First-principles data

O3 adsorbed on amorphous Si3N4 with 4.3 NH2 and 4.3 NH per nm², coverage 0.86 per nm², intact / ωB97M-V//r²SCAN+rVV10 (remark: not checked against measurements; one small patch, and a learned potential made the glass; the surface is metastable, as it has a lower form; at best metastable, as a reacted form is lower in r2SCAN+rVV10) / Ead (negative values indicate attraction to the surface) -1.58 eV
pyridine adsorbed on amorphous SiO2 with 4.1 OH per nm², coverage 0.69 per nm², intact / RPA+rSE@PBEsol//r²SCAN+rVV10 (remark: the same calculation in CCSD(T)-corrected RPA+rSE missed its lab check; one small patch, and a learned potential made the glass; the surface is metastable, as it has a lower form) / Ead (negative values indicate attraction to the surface) -1.13 eV
Ti(OiPr)4 adsorbed on hydroxylated monoclinic HfO2(-111), with 2.3 terminal OH and 2.3 bridging OH per nm², coverage 0.57 per nm², intact / HSE06-D3//r²SCAN+rVV10 (remark: not checked against measurements) / Ead (negative values indicate attraction to the surface) -3.44 eV
octafluorocyclobutane adsorbed on bare Si(100), with buckled dimers (p(2×2)), coverage 0.85 per nm², intact / HSE06-D3//r²SCAN+rVV10 (remark: the same calculation in r2SCAN+rVV10 missed its lab check; at best metastable, as a reacted form is lower in r2SCAN+rVV10) / Ead (negative values indicate attraction to the surface) -0.34 eV
pyrrole adsorbed on hydroxylated α-Al2O3(0001), with 15.3 bridging OH per nm², coverage 0.73 per nm², intact / HSE06-D3//r²SCAN+rVV10 (remark: not checked against measurements) / Ead (negative values indicate attraction to the surface) -0.71 eV
Ni(iPr-amd)2 adsorbed on Al/Ni-terminated NiAl(110) precovered with 2.4 CH3 per nm², 1.64 nm² cell, iPr-amd: N,N'-diisopropylacetamidinate / RPBE//rev-vdW-DF2 (remark: the same calculation in rev-vdW-DF2 missed its lab check on clean surfaces) / adsorption energy, with more negative values meaning stronger binding 1.62 eV
Ru(C6H6)(chd) adsorbed on Ru(0001) precovered with 7.5 O per nm², 1.59 nm² cell, chd: 1,3-cyclohexadiene / rev-vdW-DF2 (remark: this method missed its lab check on clean surfaces) / adsorption energy, with more negative values meaning stronger binding -1.42 eV / ΔE_ads relative to the clean surface (positive = weaker adsorption) 0.34 eV
RuCp2 adsorbed on fluorinated monoclinic ZrO2(-111), with 18.0 F per nm², coverage 0.75 per nm², intact / RPBE-D3//r²SCAN+rVV10 (remark: not checked against measurements; the surface is metastable, as it has a lower form; a bond of the surface opens) / Ead (negative values indicate attraction to the surface) -1.09 eV